We ran DFT (PBEsol) on the potassium sodium silver antimonide KNa4AgSb2 [R-3m] and found that its volume is 29.0 Å³ per atom.
We ran DFT (r2SCAN) on an atomically thin sheet of gallium telluride GaTe and found that its conduction band minimum below the vacuum level is 3.48 eV.
When the magnesium cadmium cobalt oxide MgCdCo4O8 [F-43m] is calculated with SCAN, the calculated direct gap Eg,dir is 1.843 eV.
When In2La2N3F3 [Pm] is calculated with DFT (PBEsol), the volume is 15.9 Å³ per atom.
We ran SCAN on MgSiN2 [R3m] ((0001) biaxial strain, ε = -1.5%) and found that its volume is 10.5 Å³ per atom.
We ran DFT (r2SCAN) on TiPd2Mg intermetallic [P4/mmm] (remark: doubtful: it includes the strain energy of another functional's geometry) and found that its ΔHf is -0.64 eV per atom.
We ran DFT (LDA) on the yttrium scandium aluminum nitride YScAlN3 [P3m1] and found that its ΔHf is -2.08 eV per atom.
When rosiaite-type SrSb2O6 ((0001) biaxial strain, ε = -1.2%) is calculated with DFT (PBE), the calculated direct gap Eg,dir is 3.259 eV.
When RbTl2Bi intermetallic [Fm-3m] ((001) biaxial strain, ε = +1.6%) is calculated with DFT (PBE), the DOS near EF (about ±0.2 eV) is 0.180 states/eV per atom, the Fermi velocity averaged over the Fermi surface is 5.542 10⁵ m/s, the total energy per atom referenced to zero strain is 1.109 meV/atom and the average in-plane stress (tensile positive) is 0.352 GPa.
We ran RPBE on Nb and found that its DOS at EF is 1.578 states/eV per atom and its Fermi velocity averaged over the Fermi surface is 5.643 10⁵ m/s.
We ran DFT (r2SCAN) on the rhenium osmium boride Re2OsB2 [P4/mbm] and found that its ΔHf is -0.05 eV per atom.
When the manganese iodide MnI2 [P4/mmm] is calculated with DFT (LDA) (remark: not the ground state), the total magnetic moment per atom is 1.61 μ_B/atom.
When Rb2N2O3Se2S [Pm] is calculated with DFT (PBEsol), the lattice parameter along the a axis is 5.665 Å, the unit-cell edge length b is 6.260 Å, the c is 6.745 Å, the mass density is 3.051 g/cm^3, the average nearest-neighbor distance is 1.771 Å and the lattice angle β of the conventional cell is 96.06 degrees.
We ran DFT (PBE) on Ta2Nb5VN8 [P3m1] (at 12 GPa) and found that its DOS near EF (about ±0.4 eV) is 0.372 states/eV per atom.
We ran DFT (PBE) on TiGeSiN4 [Pm] and found that its calculated bandgap is 1.93 eV.
When the magnesium tin oxide MgSnO2 [P4mm] is calculated with rev-vdW-DF2, the ΔHf is -1.97 eV per atom.